Computed values

- CsLi<sub>2</sub>Sb (100) surface (Pmmn), thickness t = 4.8 Å: HISS+SOC calculated lowest direct band-gap energy E<sub>dir</sub> 1.688 eV
- RaCdSbF (P4/nmm), V<sub>F</sub><sup>0</sup> defect, supercell of 32 atoms: TASK (remark: doubtful: the moment doesn't fit the electron count, so bands are partly filled on this k-mesh) net spin magnetisation per cell 0.505 μ_B, largest local magnetic moment (spin contribution) 0.017 μ_B
- La<sub>3</sub>Pt<sub>4</sub> (R-3): r2SCAN+SOC electronic DOS in a window of about ±0.4 eV centered on the Fermi energy 0.471 states/eV per atom
- Mg<sub>2</sub>ZnCd<sub>2</sub>HgTe<sub>6</sub> (Cm): hybrid DFT (HSE06) mass density 5.357 g/cm^3, mean NN distance 2.768 Å, unit-cell edge length a 16.92 Å, lattice constant b 4.561 Å, c-axis length 10.89 Å, lattice parameter β (conventional cell) 105.6 deg
- ordered InP<sub>0.25</sub>As<sub>0.75</sub> (Pm), P<sub>As</sub><sup>0</sup> defect (site 3 of 3), 32-atom supercell, elemental reference states: PET-OMat-S (machine-learned potential) ΔE<sub>f</sub> 0.02 eV
- Au<sub>4</sub>Si (C222<sub>1</sub>): rMS-RPBEl calculated bandgap 0.00 eV
- TaNiSi (R-3m): HSE12s electronic DOS in a window of about ±0.2 eV centered on the Fermi energy 0.400 states/eV per atom
- Cu<sub>3</sub>VS<sub>3</sub>Te (R3m), Bi<sub>Te</sub> defect, substituted fraction x = 1/4: DFT (PBEsol) ΔE<sub>sub</sub> 1.64 eV
- Co2NiAgAl4 (C2/m): WC electronic DOS in a window of about ±0.4 eV centered on the Fermi energy 0.481 states/eV per atom
- ScInS<sub>2</sub> (11-20) surface (P6<sub>3</sub>/mmc), thickness t = 9.2 Å: hybrid DFT (HSE06) ionization potential 4.47 eV
- InBi<sub>2</sub>Te<sub>4</sub> (R-3m), Bi<sub>i</sub><sup>0</sup> defect, 28-atom supercell, elemental reference states: HSE06+D3(BJ) (remark: doubtful: it includes the strain energy of another functional's geometry) ΔE<sub>f</sub> 0.65 eV
- K<sub>2</sub>CuCoH<sub>6</sub> (11-20) surface (P-3m1), thickness t = 5.6 Å: DFT (PBEsol) surface energy γ 0.35 J/m²